DFT results

| formula | case | theory | remark | result |
|---|---|---|---|---|
| HfO2 with the monoclinic P21/c structure, La acceptors on 6.25% of the cation sublattice, O-site vacancies (1.56%) providing charge compensation | in-plane cell vectors of the polar phase's (111) plane scaled by +3% biaxial strain, own orientation of lowest energy, one special quasi-random Hf30La2O63 cell | r²SCAN | not checked against measurements | one third of the trace of the static dielectric tensor at fixed strain 19.9; out-of-plane static permittivity at fixed strain, long axis about 55° and twofold axis about 55° from the film normal, with the normal inside the obtuse monoclinic angle 19.7; direction-averaged optical permittivity 4.63; minimum principal static dielectric constant (clamped, constant strain) 16.5; middle principal static relative permittivity at fixed strain 20.2; largest principal static dielectric constant at fixed strain 23.0 |
| Al-W co-doped m-HfO2 (P21/c), 6.25 cat% Al and 3.12 cat% W | zero stress, one Hf29Al2WO64 special quasirandom structure (SQS) | PBEsol | - | one third of the trace of the static dielectric tensor at fixed strain 18.8; minimum principal static dielectric constant (clamped, constant strain) 15.5; middle principal static relative permittivity at fixed strain 19.5; largest principal static dielectric constant at fixed strain 21.5 |